We ran r2SCAN meta-GGA on Mg diffusion along the coincidence interface of Cu(001) with TiN(001) (domain-matched at 13:9 surface unit cells, 33.7° twist, TiN carrying strains of 1.5% and 1.5%) (remark: this method missed its lab check; an idealized interface) and found that its energy of substitutional Mg relative to the lowest-energy Mg configuration there is 0.00 eV, its substitutional magnesium–copper vacancy pair energy relative to the most stable magnesium state there is 0.24 eV and its Mg interstitial(cy) energy relative to the Mg ground-state configuration there is 0.31 eV.